## C26H46O4 (P-1, #2)
r2SCAN + spin-orbit coupling results
spin splitting of the valence band: 0.00 meV
valence-band spin-splitting strength αv: 0.00 eV Å
energy separation of the spin-split conduction bands: 0.00 meV
conduction band spin splitting parameter αc: 0.00 eV Å

## Na3I2Cl (Immm, #71)
r2SCAN + spin-orbit coupling results
spin splitting of the valence band: 0.00 meV
valence-band spin-splitting strength αv: 0.00 eV Å
energy separation of the spin-split conduction bands: 0.00 meV
conduction band spin splitting parameter αc: 0.00 eV Å

## Cu6SnWS8 (F-43m, #216)
r2SCAN + spin-orbit coupling results
spin splitting of the valence band: 0.00 meV
energy separation of the spin-split conduction bands: 0.00 meV

## As2P (C2/m, #12)
r2SCAN + spin-orbit coupling results
spin splitting of the valence band: 0.00 meV
valence-band spin-splitting strength αv: 0.00 eV Å
energy separation of the spin-split conduction bands: 0.00 meV
conduction band spin splitting parameter αc: 0.00 eV Å

## RbMo2O2F9 (P2/c, #13)
r2SCAN + spin-orbit coupling results
spin splitting of the valence band: 0.00 meV
valence-band spin-splitting strength αv: 0.00 eV Å
energy separation of the spin-split conduction bands: 0.00 meV
conduction band spin splitting parameter αc: 0.00 eV Å

## ordered Na0.75Li0.25H (Cmmm, #65)
r2SCAN + spin-orbit coupling results
spin splitting of the valence band: 0.00 meV
valence-band spin-splitting strength αv: 0.00 eV Å
energy separation of the spin-split conduction bands: 0.00 meV
conduction band spin splitting parameter αc: 0.00 eV Å

## C6H12N2O4 (P21, #4)
r2SCAN + spin-orbit coupling results
spin splitting of the valence band: 3 meV
energy separation of the spin-split conduction bands: 0.00 meV

## CdTa(BF4)F6 (P21/c, #14)
r2SCAN + spin-orbit coupling results
spin splitting of the valence band: 0.00 meV
valence-band spin-splitting strength αv: 0.00 eV Å
energy separation of the spin-split conduction bands: 0.00 meV
conduction band spin splitting parameter αc: 0.00 eV Å

## Na2LiIrCl6 (R3)
r2SCAN + spin-orbit coupling results
spin splitting of the valence band: 9 meV
energy separation of the spin-split conduction bands: 6 meV

## PbSn2GeBr8 (P2/m, #10)
r2SCAN + spin-orbit coupling results
spin splitting of the valence band: 0.00 meV
valence-band spin-splitting strength αv: 0.00 eV Å
energy separation of the spin-split conduction bands: 0.00 meV
conduction band spin splitting parameter αc: 0.00 eV Å

## Ti2Pd2GaBi (I-42d, #122)
r2SCAN + spin-orbit coupling results
spin splitting of the valence band: 0.00 meV
energy separation of the spin-split conduction bands: 17 meV
conduction band spin splitting parameter αc: 0.28 eV Å

## ordered NaGa0.5Al0.5Se2 (I-4, #82)
r2SCAN + spin-orbit coupling results
spin splitting of the valence band: 8 meV
valence-band spin-splitting strength αv: 0.14 eV Å
energy separation of the spin-split conduction bands: 0.00 meV

## (NH4)4(HTeOF3)(HTeSO5F3)(SO4) (P1, #1)
r2SCAN + spin-orbit coupling results
spin splitting of the valence band: 5 meV
energy separation of the spin-split conduction bands: 18 meV
conduction band spin splitting parameter αc: 0.07 eV Å

## C10H8Br2CdN2 (C2/c, #15)
r2SCAN + spin-orbit coupling results
spin splitting of the valence band: 0.00 meV
valence-band spin-splitting strength αv: 0.00 eV Å
energy separation of the spin-split conduction bands: 0.00 meV
conduction band spin splitting parameter αc: 0.00 eV Å

## Na5H29I2O24 (P-1, #2)
r2SCAN + spin-orbit coupling results
spin splitting of the valence band: 0.00 meV
valence-band spin-splitting strength αv: 0.00 eV Å
energy separation of the spin-split conduction bands: 0.00 meV
conduction band spin splitting parameter αc: 0.00 eV Å

## Ca6Si2O (P21/c, #14)
r2SCAN + spin-orbit coupling results
spin splitting of the valence band: 0.00 meV
valence-band spin-splitting strength αv: 0.00 eV Å
energy separation of the spin-split conduction bands: 0.00 meV
conduction band spin splitting parameter αc: 0.00 eV Å